* orthorhombic ordered Sn0.5Ge0.5 in No. 51: LDA volume per atom 27.3 Å³/atom
* Fe6Sn2GeSi3 in P-6m2: PET-OMat-S (machine-learned potential) volume per atom 14.5 Å³/atom
* trigonal SiSSe in No. 156: r²SCAN+D3(BJ) volume per atom 19.8 Å³/atom
* monoclinic ordered WS1.5Se0.5 in No. 8: PET-OMat-S+D3(BJ) (machine-learned potential) volume per atom 18.2 Å³/atom